Simulation summary

According to rigid-ion Morse (force field), inverse spinel Mg2TiO4 (Imma) (-1.5% biaxial strain in the (001) plane) has an atomic volume of 10.8 A^3/atom.
At the DFT (PBEsol) level, C3CrTa3W2 (P3m1) shows an atomic volume of 12.5 A^3/atom.